- Cd₃S₂Se in P3m1, -3% (0001) biaxial strain: PBE (remark: without LO-TO splitting) highest-frequency Γ mode without LO–TO splitting 289 cm-1
- PtPd3GeSi3 in Pm: LDA electronic density of states near the Fermi level (within about 0.2 eV) 0.271 states/eV per atom
- RuHf in Pm3̄m, in the unit cell of HfCo: PBE c44 108.3 GPa, Poisson's ratio (Voigt–Reuss–Hill average) 0.308, polycrystalline longitudinal sound velocity 5.521 km/s, isotropic aggregate VS 2.910 km/s, θD from the mean sound velocity 385.9 K
- AlGa₂As₃ in Cc: PET-OMAD-S (machine-learned potential) volume 22.8 Å^3/atom
- rhombohedral TaBiBa₂O₆, +1% (0001) biaxial strain: PBEsol volume 15.8 Å^3/atom
- TaFeBa₂O₆ in P4/mmm, -4.5% strain applied along the [110] axis: LDA+U (remark: not the ground state) total magnetic moment per atom 0.49 μ_B/atom
- Ge4SSe3 in Pm: rev-vdW-DF2 minimum first-shell coordination distance d_min of Se 2.585 Å, longest Se bond length in the first coordination shell 2.603 Å
- RuVO₄ in Cmmm: vdW-DF-cx volume 10.0 Å^3/atom